SrRb2P4O12 in I-4 by r2SCAN → absolute value of the nuclear quadrupole coupling constant of strontium 8.11 MHz, highest Sr NQR frequency 1.35 MHz, Vzz at the P nucleus -8.24 ×10²¹ V/m², EFG asymmetry parameter η at the P site 0.59
MnCaRbI5 in C2/c by r2SCAN+U+rVV10 → absolute value of the nuclear quadrupole coupling constant of calcium 2.14 MHz, highest Ca NQR frequency 0.456 MHz, Vzz at the Mn nucleus -1.41 ×10²¹ V/m², EFG asymmetry parameter η at the Mn site 0.20, absolute value of the nuclear quadrupole coupling constant of manganese 11.2 MHz, highest Mn NQR frequency 3.34 MHz
Mo2NbTa8 in C2/m by r2SCAN → absolute value of the nuclear quadrupole coupling constant of molybdenum 0.517 MHz, highest Mo NQR frequency 0.149 MHz
TiRbP2O7 in P21/c by r2SCAN+U → absolute value of the nuclear quadrupole coupling constant of titanium 37.6 MHz, highest Ti NQR frequency 8.05 MHz
GaSc2F9 in P-3m1 by r2SCAN → absolute value of the nuclear quadrupole coupling constant of gallium 1.11 MHz, highest Ga NQR frequency 0.553 MHz
ScTiAg4Al2 in P4/mmm by r2SCAN → absolute value of the nuclear quadrupole coupling constant of titanium 0.444 MHz, highest Ti NQR frequency 0.095 MHz, Vzz at the Ag nucleus -0.95 ×10²¹ V/m², EFG asymmetry parameter η at the Ag site 0.82
IrNaIO6 in P312 by r2SCAN → absolute value of the nuclear quadrupole coupling constant of iodine 183 MHz, highest I NQR frequency 54.7 MHz, Vzz at the O nucleus -14.0 ×10²¹ V/m², EFG asymmetry parameter η at the O site 0.90, absolute value of the nuclear quadrupole coupling constant of oxygen 8.66 MHz, highest O NQR frequency 2.33 MHz
In3PdBa in Cmcm by r2SCAN → absolute value of the nuclear quadrupole coupling constant of palladium 53.7 MHz, highest Pd NQR frequency 15.4 MHz
C15H18ClF2NO in C2 by r2SCAN+rVV10 → absolute value of the nuclear quadrupole coupling constant of nitrogen 1.67 MHz, highest N NQR frequency 1.46 MHz, Vzz at the Cl nucleus 4.28 ×10²¹ V/m², EFG asymmetry parameter η at the Cl site 0.14, absolute value of the nuclear quadrupole coupling constant of chlorine 8.46 MHz, highest Cl NQR frequency 4.24 MHz
MnLi3NaN3 in R-3 by r2SCAN → absolute value of the nuclear quadrupole coupling constant of lithium 0.134 MHz, highest Li NQR frequency 0.070 MHz, Vzz at the Mn nucleus 3.78 ×10²¹ V/m², EFG asymmetry parameter η at the Mn site 0.00, absolute value of the nuclear quadrupole coupling constant of manganese 30.2 MHz, highest Mn NQR frequency 9.05 MHz
Ba2NO6H3 in P-62m by r2SCAN → absolute value of the nuclear quadrupole coupling constant of nitrogen 0.188 MHz, highest N NQR frequency 0.141 MHz, Vzz at the H nucleus 4.56 ×10²¹ V/m², EFG asymmetry parameter η at the H site 0.00, absolute value of the nuclear quadrupole coupling constant of hydrogen 0.315 MHz, highest H NQR frequency 0.236 MHz
SnTaRu2 in I4/mmm by r2SCAN → absolute value of the nuclear quadrupole coupling constant of tantalum 215 MHz, highest Ta NQR frequency 46.0 MHz, Vzz at the Sn nucleus 1.63 ×10²¹ V/m², EFG asymmetry parameter η at the Sn site 0.00